rev-vdW-DF2 on r2SCAN+rVV10 geometries predicts that one CO molecule in TiSi₂O₆ with an amorphous structure (lowest-energy site in one cell, centered 3.12 Å from the nearest atom of the pristine glass, shortest contact C–Ti 2.44 Å) (remark: not checked against measurements; a learned potential made the glass) has an incorporation energy E_inc (free-gas reference, negative means bound) of -0.49 eV. RPBE ΔSCF on r2SCAN+rVV10 geometries predicts that a Si atom (in C8H20N2Si; bonded to 2 N, and to 2 Ir of the surface) of reacted SiH2(NEt2)2 (split into C8H20N2Si (on Ir) and 2 × H (on Ir)) on Ir(111) (clean surface) (adsorption density 0.63 nm⁻²) (remark: its lab check passed, but had no case like this; other products may be lower) has a Si 2p3/2 core-level binding energy relative to EF (calibrated against one experimental peak) of 100.30 eV.